Simulation summary

r²SCAN+rVV10 run on Ag2BaCl8Pu [P-1, no. 2] finished: effective density of valence states at 300 K = 2.3e+20 per cm³, distance to the next valence band of its spin = 0.11 eV, distance to the valence top of the other spin = 0.03 eV
r²SCAN+U run on CoLu2O14S2Te2 [P-1, no. 2] finished: effective density of valence states at 300 K = 3.9e+20 per cm³, distance to the next valence band of its spin = 0.16 eV, distance to the valence top of the other spin = 0.13 eV
r²SCAN+U run on Cr2O6Re [P4_2/mnm, no. 136] finished: effective density of valence states at 300 K = 2.3e+20 per cm³, distance to the next valence band of its spin = 0.00 eV, distance to the valence top of the other spin = 1.49 eV
hybrid DFT (HSE06) run on CuMnO3SSr2 [P4/nmm, no. 129] finished: effective density of valence states at 300 K = 1.3e+20 per cm³